First-principles data

RPBE//rev-vdW-DF2 run on surface reaction cyclo[C(C(C)(CH3))CHCHC(CH2)CHCH](a) → cyclo[C(C(C)(CH2))CHCHC(CH2)CHCH](a) + H(a) on the Ru(0001) facet finished: intrinsic activation energy of the surface step, from the adsorbed reactant = 0.94 eV
optB88-vdW//rev-vdW-DF2 run on MoOBr* dissociation to MoO* + Br* at the (110) surface of molybdenum (remark: the same calculation in rev-vdW-DF2 missed its lab check) finished: intrinsic activation energy of the surface step, from the adsorbed reactant = 0.32 eV